r2SCAN predicts that the (001) surface of NbFeGe in Pnma (10.5 Å film) has a magnetic moment of 0.89 μB/atom.
LDA predicts that orthorhombic Fe2Pt3 in Fdd2 has a magnetic moment of 1.43 μB/atom.
r²SCAN+rVV10 gives a (100)-oriented surface of tetragonal Fe2NiPt in I4/mmm (3.6 Å film) a magnetic moment of 1.91 μB/atom.
r2SCAN gives the (10-11) surface of FePt4 in R-3m (4.7 Å film) a magnetic moment of 0.81 μB/atom.
r2SCAN predicts that HfTiCoIn in P4mm (remark: doubtful) has a magnetic moment of 0.35 μB/atom.
vdW-DF-C09 predicts that cubic Co2Ta in Fd-3m has a magnetic moment of 0.17 μB/atom.
PBEsol predicts that tetragonal Ru8Sc2Ta5V in I4/mmm has a magnetic moment of 0.11 μB/atom.
r2SCAN gives a (010)-oriented surface of orthorhombic Rh3V2 in Immm (5.4 Å film) (remark: doubtful: the cells may differ in a second way, such as a distortion that only some of them made, so their differences needn't come from the stated change) a magnetic moment of 0.68 μB/atom.